Computed values

Fe2CoSn3 (Cmmm, No. 65), (010) surface plane | DFT-r2SCAN | work function 4.33 eV
Li6Ba8Zn2NF23 (I4/mmm, No. 139) | DFT-HSE06 | calculated band gap 4.32 eV
Ti5CuAl4 (P4/m, No. 83) | DFT-r2SCAN | density 4.33 g/cm³ | energy above competing phases 16 meV/atom | cohesive energy 4.55 eV/atom | states at Fermi level 0.50 per eV per atom
SrPb2Bi (P4/mmm, No. 123), neutral missing bismuth atom | r2SCAN+rVV10 | change of the net moment by a vacancy 0.00 μB
TlGa2(BO3)3 (P-62c, No. 190) | r2SCAN+rVV10 | density 6.07 g/cm³ | energy above competing phases 28 meV/atom | cohesive energy 5.66 eV/atom
Cu2SiO3 (C2/c, No. 15) | the study of doping limits (r2SCAN, against HSE06's band edges) | p-type doping limit above the valence-band top -0.30 eV | n-type doping limit below the conduction-band bottom 1.20 eV
α-Ga4GeO8 (C2/m) | DFT-r2SCAN | bulk modulus 176 GPa
KF (P6_3/mmc, No. 194) | r2SCAN+rVV10 | bulk modulus 38 GPa [measured: KF (cubic, Fm-3m): bulk modulus 31.9 GPa (single crystal, 298 K, derived from single-crystal elastic constants)]